| Crystal | Space group | Functional | Enthalpy of formation [eV per atom] |
|---|---|---|---|
| PbGeTe2 | No. 160 | r²SCAN+rVV10 | -0.23 |
| calcium zinc oxide (CaZn3O4) | No. 31 | r²SCAN | -1.96 |
| ZnThN2 | Pnma | HSE | -1.00 |
| yttrium aluminum silicide (Y3Al5Si) | No. 189 | GGA-PBEsol | -0.54 |
| Ta-Nb-Ga compound TaNb2Ga | No. 131 | GGA-PBEsol | -0.18 |
| Au2TlSb | P-6m2 | r²SCAN | -0.03 |
| Rb3Ca2W2O12As | No. 15 | r²SCAN | -2.47 |
| V2BrClF4 | No. 10 | r²SCAN+U+rVV10 | -2.52 |
| MgAs2Te2Se2 | R-3m | vdW-DF-cx | -0.40 |
| Li-Ir compound Li2Ir | No. 191 | r²SCAN | -0.22 |
| InGaTe2 | I4/mcm | HSE06+D3 | -0.35 |
| Eu-Ag-In compound Eu3Ag2In9 | No. 71 | r²SCAN | -0.45 |